| crystal | system | functional | remark | result |
|---|---|---|---|---|
| wurtzite CoO(0001) with 5.7 bridging OH per nm² (a model of cobalt's native oxide) | reaction O-H* + Hf(NMe2)4 → O-Hf(NMe2)3* + HNMe2 (Hf(NMe2)4 = tetrakis(dimethylamido)hafnium) at a full inhibitor layer of bis(dimethylamino)dimethylsilane (bound by SiMe2(NMe2)2 + H* → SiC4H12N* + C2H7N; 2.8 per nm²), less one molecule per cell,, 1.40 nm² cell | HSE06-D3(BJ)//r2SCAN+rVV10 | not checked against measurements; from a constrained structure, not a true saddle | ΔETS (vs. separated reactants) -0.25 eV; barrier height measured from the adsorbed state 0.60 eV |
| bare (110) face of molybdenum | reaction MoCl5 → MoCl4* + Cl* at a full inhibitor layer of (dimethylamino)dimethyl(3,3,3-trifluoropropyl)silane (bound by SiMe2(C2H4CF3)(NMe2) → SiC7H15NF3* + ½ H2; 2.0 per nm²), cell footprint 1.54 nm² | rev-vdW-DF2//r2SCAN+rVV10 | not checked against measurements; the top may be a constrained point on the way into the layer | ΔETS (vs. separated reactants) -0.69 eV |